DFT results

r²SCAN run on HfTi3Si4 in Pmmm, +1.5% biaxial strain in the (001) plane finished: volume = 15.4 Å³/atom